compound, space group, method, result
C16H23N3O6, No. 1, r²SCAN+rVV10, mean Bader basin volume (C) 8.4 Å³; mean Bader basin volume (H) 5.7 Å³; mean Bader basin volume (O) 15.8 Å³; mean Bader basin volume (N) 13.2 Å³
Mg2Cu3, Cmce, r²SCAN, mean Bader basin volume (Mg) 6.7 Å³; mean Bader basin volume (Cu) 21.4 Å³
Al4 Ir1 La1 Rh2, No. 166, r²SCAN, mean Bader basin volume (La) 25.0 Å³; mean Bader basin volume (Rh) 27.0 Å³; mean Bader basin volume (Ir) 25.0 Å³; mean Bader basin volume (Al) 9.0 Å³
Hf2InB2, Cmmm, r²SCAN, mean Bader basin volume (Hf) 14.1 Å³; mean Bader basin volume (In) 25.1 Å³; mean Bader basin volume (B) 10.4 Å³
Ni1 Pd1 Zn2, No. 123, r²SCAN, mean Bader basin volume (Ni) 12.4 Å³; mean Bader basin volume (Pd) 16.1 Å³; mean Bader basin volume (Zn) 11.2 Å³
Al2 Ba1 Mg1 Si1, No. 44, r²SCAN, mean Bader basin volume (Ba) 27.0 Å³; mean Bader basin volume (Mg) 7.6 Å³; mean Bader basin volume (Al) 23.6 Å³; mean Bader basin volume (Si) 36.7 Å³
La1 Mg1 Sc2, No. 99, r²SCAN, mean Bader basin volume (La) 34.0 Å³; mean Bader basin volume (Sc) 22.9 Å³; mean Bader basin volume (Mg) 27.6 Å³
As1 Pd1 Sn1, No. 216, r²SCAN, mean Bader basin volume (Pd) 19.0 Å³; mean Bader basin volume (Sn) 21.4 Å³; mean Bader basin volume (As) 22.5 Å³
Bi2 Ca1 O4, No. 62, r²SCAN, mean Bader basin volume (Ca) 12.0 Å³; mean Bader basin volume (Bi) 20.7 Å³; mean Bader basin volume (O) 14.6 Å³
As2 Ba1 Zn1, No. 139, r²SCAN+rVV10, mean Bader basin volume (Ba) 26.5 Å³; mean Bader basin volume (Zn) 14.2 Å³; mean Bader basin volume (As) 28.8 Å³
C18H14N2, No. 4, r²SCAN+rVV10, mean Bader basin volume (C) 10.3 Å³; mean Bader basin volume (H) 6.1 Å³; mean Bader basin volume (N) 14.6 Å³
C2 Hg1 I1 K1 N2, No. 63, r²SCAN+rVV10, mean Bader basin volume (K) 21.7 Å³; mean Bader basin volume (Hg) 23.6 Å³; mean Bader basin volume (C) 13.2 Å³; mean Bader basin volume (N) 22.7 Å³; mean Bader basin volume (I) 48.8 Å³